Ca2Cd3Se4Te (Cm), +2.25% strain along [100], no Poisson relaxation
functional: HSE06
calculated band-gap energy: 1.35 eV